Crystal, Space group, System, Theory, Remark, Mean electron effective mass [electron masses]
ordered Sn0.5Si0.5O2, F222, -2% biaxial strain in the (001) plane, PBE, -, 0.61
ordered Ga0.25Al0.75P, Cc, -, r2SCAN, doubtful, 0.34
ordered WS1.5Te0.5, Imm2, +1% uniaxial strain along [100], mBJ, -, 0.48
AlSc5N6, P31m, -, WC, -, 0.45